Compound, System, Functional, Remark, Result
"C-doped AlSb (F-43m, 2.7×10²⁰ cm⁻³, 1.56% of Al sites substituted)", "periodic doping, neutral charge state, lattice vectors held at pristine r2SCAN+rVV10 values, SOC off", LAK on r2SCAN geometries, not checked against measurements, "energy shift upon doping of the lowest majority-spin level of the split conduction band minimum -0.019 eV; share of spectral weight held by the lowest level resulting from the splitting of the majority-spin CBM 82 %; 2nd-lowest majority-spin CBM sublevel shift (doped minus undoped) 0.125 eV; spectral weight of the second-lowest level into which the conduction band edge splits, majority spin 13 %"
In2O3 (Ia-3) with Pb on 3.12% of the In sites (9.5×10²⁰ cm⁻³), "periodic array of neutral dopants, site beside 6 O, at the undoped r2SCAN lattice, site symmetry 2, no spin-orbit coupling", TASK on r2SCAN geometries, "not checked against measurements; another form is close in energy, and other methods may prefer it; its carriers are neither clearly free nor bound; the conduction band edge is ill-defined", "energy shift upon doping of the lowest majority-spin level of the split conduction band minimum -0.559 eV; share of spectral weight held by the lowest level resulting from the splitting of the majority-spin CBM 67 %; 2nd-lowest majority-spin CBM sublevel shift (doped minus undoped) 0.777 eV; spectral weight of the second-lowest level into which the conduction band edge splits, majority spin 32 %"
MgZnO2 (Pmc21) with 12.5% of the Zn sites occupied by Nb (2.6×10²¹ cm⁻³), "ordered alloy, periodic neutral dopants, undoped r2SCAN lattice, site symmetry m, no SOC", HSE06 on r2SCAN geometries, "not checked against measurements; the host is distorted throughout the cell; another form is close in energy, and other methods may prefer it; the conduction band edge is ill-defined", "doping-induced shift of the lowest level of the split conduction band edge (minority spin) -1.311 eV; spectral weight carried by the lowest level split from the bottom of the conduction band, for minority spin 49 %; doping-induced energy shift of the second-lowest CBM sublevel, minority spin 1.303 eV; spectral weight of the second-lowest-energy component of the split conduction band minimum in the minority-spin channel 37 %"
2H-MoS2 (space group P63/mmc) with Cl replacing 1.56% of the S atoms (5.8×10²⁰ cm⁻³), "bulk vdW solid, neutral dopant array, undoped-host lattice parameters from r2SCAN+rVV10, site point group m, SOC off", TASK on r2SCAN+rVV10 geometries, "not checked against measurements; another form is close in energy, and other methods may prefer it", "energy shift upon doping of the lowest majority-spin level of the split conduction band minimum -0.115 eV; share of spectral weight held by the lowest level resulting from the splitting of the majority-spin CBM 10 %; 2nd-lowest majority-spin CBM sublevel shift (doped minus undoped) -0.043 eV; spectral weight of the second-lowest level into which the conduction band edge splits, majority spin 46 %; shift on doping of the third-lowest level of the split conduction band edge (majority spin) 0.041 eV; spectral weight of the third-lowest CBM-derived level (majority spin) 31 %"
"diamond:Si (Fd-3m host, 0.781% Si occupancy of the C sites, 1.4×10²¹ dopants per cm³)", "periodically repeated neutral dopants, lattice constants fixed at the undoped r2SCAN values, no SOC", r2SCAN, not checked against measurements, "energy of the lowest split conduction-band-edge level in the doped crystal relative to the undoped edge -0.050 eV; unfolding weight of the lowest-energy CBM sublevel 56 %; ΔEC on doping, 2nd-lowest sublevel of the split edge 0.014 eV; spectral weight of the first excited sublevel of the split conduction band minimum (CBM) 43 %"
"zinc-blende SiC (3C, F-43m) with 3.12% Be substitution on the Si sublattice (1.5×10²¹ dopants/cm³)", "neutral impurities periodically arranged on sites of 3m symmetry, undoped crystal's r2SCAN cell dimensions, no spin-orbit interaction", TASK on r2SCAN geometries, "not checked against measurements; another form is close in energy, and other methods may prefer it; its carriers are neither clearly free nor bound", "doping-induced shift of the lowest level of the split conduction band edge (minority spin) 0.096 eV; spectral weight carried by the lowest level split from the bottom of the conduction band, for minority spin 33 %; doping-induced energy shift of the second-lowest CBM sublevel, minority spin 0.189 eV; spectral weight of the second-lowest-energy component of the split conduction band minimum in the minority-spin channel 66 %"
2H-WSe2 (space group P63/mmc) with O replacing 2.08% of the Se atoms (6.7×10²⁰ cm⁻³), "periodically doped bulk layered solid, neutral dopants, cell held at the pristine r2SCAN+rVV10 size and shape, no spin-orbit interaction", TASK on r2SCAN+rVV10 geometries, not checked against measurements; the conduction band edge is ill-defined, "energy of the lowest split conduction-band-edge level in the doped crystal relative to the undoped edge -0.011 eV; unfolding weight of the lowest-energy CBM sublevel 26 %; ΔEC on doping, 2nd-lowest sublevel of the split edge 0.061 eV; spectral weight of the first excited sublevel of the split conduction band minimum (CBM) 70 %"
GaAlAs2 (P-4m2) with Cd on 12.5% of the Ga sites (1.4×10²¹ cm⁻³), "ordered alloy, periodic array of neutral dopants, at the undoped r2SCAN lattice, no spin-orbit coupling", r2SCAN, not checked against measurements, "energy of the lowest split conduction-band-edge level in the doped crystal relative to the undoped edge 0.068 eV; unfolding weight of the lowest-energy CBM sublevel 49 %; ΔEC on doping, 2nd-lowest sublevel of the split edge 0.358 eV; spectral weight of the first excited sublevel of the split conduction band minimum (CBM) 41 %"
heavily Mo-doped In2O3 (Ia-3) with 1.56% substitution on the In sublattice (4.8×10²⁰ cm⁻³), "periodically repeated neutral dopants, site with 6 O neighbors and point symmetry -3, r2SCAN lattice constants of the pristine host, no SOC", TASK on r2SCAN geometries, "not checked against measurements; another form is close in energy, and other methods may prefer it; dopant states pin the Fermi level, so the carrier count is an estimate", "energy shift upon doping of the lowest majority-spin level of the split conduction band minimum -0.090 eV; share of spectral weight held by the lowest level resulting from the splitting of the majority-spin CBM 31 %; 2nd-lowest majority-spin CBM sublevel shift (doped minus undoped) 0.080 eV; spectral weight of the second-lowest level into which the conduction band edge splits, majority spin 68 %"
2H-MoTe2 (P63/mmc) containing 1.6×10²¹ cm⁻³ substitutional Br_Te defects (6.25% of Te sites), "bulk vdW solid, neutral dopant array, undoped-host lattice parameters from r2SCAN+rVV10, site point group m, SOC off", TASK on r2SCAN+rVV10 geometries, "not checked against measurements; another form is close in energy, and other methods may prefer it; the conduction band edge is ill-defined", "doping-induced shift of the lowest level of the split conduction band edge (minority spin) -0.085 eV; spectral weight carried by the lowest level split from the bottom of the conduction band, for minority spin 16 %; doping-induced energy shift of the second-lowest CBM sublevel, minority spin 0.087 eV; spectral weight of the second-lowest-energy component of the split conduction band minimum in the minority-spin channel 65 %; minority-spin ΔECB of the third-lowest split conduction band edge level on doping 0.300 eV; minority-spin spectral weight of the third-lowest split conduction-band-edge level 7 %"
"O-doped 4H-SiC (P6₃mc, 3.0×10²¹ cm⁻³, 6.25% of Si sites substituted)", "periodic supercell, dopant charge state q = 0, k site next to 4 C, undoped r2SCAN cell parameters, site point group Cs, SOC not included", LAK on r2SCAN geometries, "not checked against measurements; the structure may be peculiar to so small a cell; another form is close in energy, and other methods may prefer it", "energy of the lowest split conduction-band-edge level in the doped crystal relative to the undoped edge 0.004 eV; unfolding weight of the lowest-energy CBM sublevel 24 %; ΔEC on doping, 2nd-lowest sublevel of the split edge 0.244 eV; spectral weight of the first excited sublevel of the split conduction band minimum (CBM) 27 %; ΔE on doping (3rd-lowest sublevel of the split CB edge) 0.318 eV; third-lowest split CB-edge level spectral weight 12 %"
4H-SiC (P63mc) with Cd on 2.78% of the Si sites (1.3×10²¹ cm⁻³), "periodic array of neutral dopants, site beside 4 C (hexagonal), at the undoped r2SCAN lattice, site symmetry 3m, no spin-orbit coupling", LAK on r2SCAN geometries, "not checked against measurements; another form is close in energy, and other methods may prefer it", "doping-induced shift of the lowest level of the split conduction band edge (minority spin) 0.065 eV; spectral weight carried by the lowest level split from the bottom of the conduction band, for minority spin 70 %; doping-induced energy shift of the second-lowest CBM sublevel, minority spin 0.336 eV; spectral weight of the second-lowest-energy component of the split conduction band minimum in the minority-spin channel 24 %"
InGaZnO4 (R3m) doped with antimony to 4.9×10²⁰ atoms/cm³ (4% of the indium sites), "Ga and Zn ordered into separate layers, periodic impurities in the neutral charge state, lattice vectors from r2SCAN before doping, SOC off", LAK on r2SCAN geometries, not checked against measurements; the conduction band edge is ill-defined, "energy of the lowest split conduction-band-edge level in the doped crystal relative to the undoped edge -0.543 eV; unfolding weight of the lowest-energy CBM sublevel 45 %; ΔEC on doping, 2nd-lowest sublevel of the split edge 0.374 eV; spectral weight of the first excited sublevel of the split conduction band minimum (CBM) 54 %"
2H-WSe2 (P63/mmc) with Br on 6.25% of the Se sites (2.0×10²¹ cm⁻³), "bulk layered crystal, periodic array of neutral dopants, at the undoped r2SCAN+rVV10 lattice, no spin-orbit coupling", r2SCAN on r2SCAN+rVV10 geometries, not checked against measurements, "energy of the lowest split conduction-band-edge level in the doped crystal relative to the undoped edge -0.368 eV; unfolding weight of the lowest-energy CBM sublevel 28 %; ΔEC on doping, 2nd-lowest sublevel of the split edge -0.147 eV; spectral weight of the first excited sublevel of the split conduction band minimum (CBM) 42 %; ΔE on doping (3rd-lowest sublevel of the split CB edge) -0.081 eV; third-lowest split CB-edge level spectral weight 15 %"
bulk InAs (F-43m) in which N substitutes for 6.25% of the As (N_N = 1.1×10²¹ cm⁻³), "periodic doping, neutral charge state, lattice vectors held at pristine r2SCAN+rVV10 values, SOC off", r2SCAN, not checked against measurements; the doped cell's gap is inverted; the doped cell is a semimetal, "energy of the lowest split conduction-band-edge level in the doped crystal relative to the undoped edge -0.504 eV; unfolding weight of the lowest-energy CBM sublevel 84 %; ΔEC on doping, 2nd-lowest sublevel of the split edge 1.750 eV; spectral weight of the first excited sublevel of the split conduction band minimum (CBM) 10 %"
2H-WSe2 (P63/mmc) containing 2.0×10²¹ cm⁻³ substitutional F_Se defects (6.25% of Se sites), "bulk vdW solid, neutral dopant array, undoped-host lattice parameters from r2SCAN+rVV10, site point group m, SOC off", HSE06 on r2SCAN+rVV10 geometries, "not checked against measurements; another form is close in energy, and other methods may prefer it", "energy shift upon doping of the lowest majority-spin level of the split conduction band minimum -0.030 eV; share of spectral weight held by the lowest level resulting from the splitting of the majority-spin CBM 45 %; 2nd-lowest majority-spin CBM sublevel shift (doped minus undoped) 0.011 eV; spectral weight of the second-lowest level into which the conduction band edge splits, majority spin 8 %; shift on doping of the third-lowest level of the split conduction band edge (majority spin) 0.163 eV; spectral weight of the third-lowest CBM-derived level (majority spin) 21 %"